Ta$_2$AsP(010) surface (space group Imm2), 6.8 Å film by DFT-PBE -> mean density of states in a window of roughly ±0.2 eV centred on E$_F$ 0.504 states/eV per atom
GaAl2 (space group I4/mmm), (001) surface, 17.6 Å film by revPBE -> mean density of states in a window of roughly ±0.2 eV centred on E$_F$ 0.404 states/eV per atom
Ni3Al4 (space group C2/m) by DFT-PBEsol -> mean density of states in a window of roughly ±0.2 eV centred on E$_F$ 0.494 states/eV per atom
HfZrC$_2$(110) surface (space group P4/mmm), 11.6 Å film by DFT-PBE -> mean density of states in a window of roughly ±0.2 eV centred on E$_F$ 0.159 states/eV per atom
TaNbC$_2$(110) surface (space group P4/mmm), 11.1 Å film by DFT-PBEsol -> mean density of states in a window of roughly ±0.2 eV centred on E$_F$ 0.352 states/eV per atom
CaNiZnP$_2$(100) surface (space group I-4m2), 7.7 Å film by DFT-PBE (remark: doubtful) -> mean density of states in a window of roughly ±0.2 eV centred on E$_F$ 0.494 states/eV per atom
TaSSe (space group P63mc), sheet, 2 layers by PBE+D3(BJ) -> mean density of states in a window of roughly ±0.2 eV centred on E$_F$ 0.794 states/eV per atom
dicobalt boride(101) surface (space group I4/mcm), 4.8 Å film by DFT-PBE -> mean density of states in a window of roughly ±0.2 eV centred on E$_F$ 1.244 states/eV per atom, spin polarisation near the Fermi level -65.54 %, highest spin moment of any atom 1.190 μB
AuSn$_2$(111) surface (space group Fm-3m), 11.6 Å film by DFT (LDA) -> mean density of states in a window of roughly ±0.2 eV centred on E$_F$ 0.417 states/eV per atom
rock-salt columbium carbide(001) surface, 13.4 Å film by DFT (LDA) -> mean density of states in a window of roughly ±0.2 eV centred on E$_F$ 0.345 states/eV per atom
Mn2FeSn (space group Ama2), (100) surface, 4.2 Å film by DFT-PBEsol -> mean density of states in a window of roughly ±0.2 eV centred on E$_F$ 0.968 states/eV per atom, spin polarisation near the Fermi level -56.01 %, highest spin moment of any atom 3.222 μB
fcc palladium(001) surface, 11.6 Å film by BLYP -> mean density of states in a window of roughly ±0.2 eV centred on E$_F$ 2.074 states/eV per atom
WMo (space group Cmmm) by DFT-PBEsol -> mean density of states in a window of roughly ±0.2 eV centred on E$_F$ 0.536 states/eV per atom, average electron speed at the Fermi level 7.745 10⁵ m/s
Ga$_3$N$_2$As(100) surface (space group I-4m2), 3.5 Å film by PBE+D3(BJ) -> mean density of states in a window of roughly ±0.2 eV centred on E$_F$ 0.104 states/eV per atom
Mo (space group Im-3m), (110) surface, 20.1 Å film by DFT-PBE -> mean density of states in a window of roughly ±0.2 eV centred on E$_F$ 0.784 states/eV per atom
CaAg(010) surface (space group Cmcm), 22.8 Å film by DFT-PBE (remark: doubtful) -> mean density of states in a window of roughly ±0.2 eV centred on E$_F$ 0.684 states/eV per atom